{"formula": "NbVO5", "sg": "Pmn21", "xc": "SOGGA", "remark": "doubtful: it includes the strain energy of another functional's geometry", "mixing enthalpy with respect to Pmmn V2O5 and Pmmn Nb2O5 [meV atom⁻¹]": 18.66}